First-principles data

4H-SiC [P6$_{3}$mc, hexagonal], B$_{\mathrm{C}}$-Mg$_{\mathrm{Si}}$ complex, 4H polytype, charge 0, spin 1/2, on the hexagonal site of Si and the quasi-cubic site of C, about C1 symmetry, nucleus: C with 3 Si at 1.86 Å and 1 Mg at 2.15 Å, with the most spin
functional: r²SCAN on HSE06 geometries
remark: this charge is never the stable one; in a test radical the isotropic part was over 25% off the all-electron value
isotropic ¹³C hyperfine coupling a: 60.0 MHz
axial ¹³C hyperfine coupling b (A∥ = a + 2b): 39.7 MHz